DFT results

a Ge dangling bond (backed by two O and one Ge) with Sb in place of the Ge near the interface of GeO2 on Ge(001) (model 2) (1.2 Å into the amorphous GeO2 from interface 1) was studied in r2SCAN (remark: one site in one model; shallow levels aren't counted), where its stable charge across the gap of Ge equals 0.00 e.